Computed values

| Crystal | Space group | System | Functional | Remark | Result |
|---|---|---|---|---|---|
| ordered Mg0.75Cd0.25O | Cmmm, orthorhombic | under 10 GPa | AM05 | - | theoretical smallest direct gap 2.794 eV |
| LaTeF | R-3m, rhombohedral | - | HSE06 | - | theoretical smallest direct gap 2.172 eV |
| Sr2AuCoSi2 | P-4m2, tetragonal | - | PBEsol | not the ground state | elastic constant C13 21.93 GPa; elastic constant C33 19.61 GPa; elastic constant C44 31.13 GPa; largest spin moment on one atom 0.937 μB; Poisson's ratio (Hill average) 0.165; longitudinal speed of sound in a polycrystal 3.145 km/s |
| D022 NbAl3 | I4/mmm, tetragonal | - | RPA@r2SCAN | - | formation energy -0.5 eV/atom |
| NaAl2BiO6 | R3 | - | LDA | - | formation energy -2.2 eV/atom |
| Nb2C | P-3m1, trigonal | - | r²SCAN | doubtful | mean Fermi velocity 3.133 10⁵ m/s |
| In3Al4P3As4 | R3m | - | PBEsol | without LO-TO splitting | highest zone-center phonon frequency 437 cm-1 |
| Zn2SnSiAs4 | I-4, tetragonal | - | PBEsol | - | lowest optical phonon at the zone centre (negative if imaginary) 64.93 cm⁻¹; mean lattice thermal conductivity at 300 K 13.36 W/(m K); lattice thermal conductivity across the c axis at 300 K 13.48 W/(m K); lattice thermal conductivity along the c axis at 300 K 13.12 W/(m K); mean lattice thermal conductivity at 300 K with a single isotope of each element 13.72 W/(m K) |